Computed values

Task: estimate the PBEsol result for Cs$_3$Au$_3$P$_2$ (space group R$\bar{3}$m).
Answer: lowest optical phonon at the zone centre (negative if imaginary) 34.76 cm⁻¹

Q: What does PBEsol give for Sr$_2$K$_2$NiO$_2$S$_2$ (space group I4/mmm)?
A: The net moment is 0.1 μB/atom.

Q: What does r2SCAN give for NbTaC (space group P21/m)?
A: The density is 11.33 g/cm³, the mean distance to the nearest neighbour is 2.190 Å, the lattice constant a is 4.961 Å, the lattice constant b is 3.122 Å, the lattice constant c is 5.409 Å and the β of the conventional cell is 90.03 °.

Q: What does HSE06 give for CrAg$_8$ (space group I4/mmm)?
A: The density of states within about 0.2 eV of the Fermi level is 0.236 states/eV per atom, the spin polarisation near the Fermi level is -10.94 % and the largest spin moment on one atom is 4.281 μB.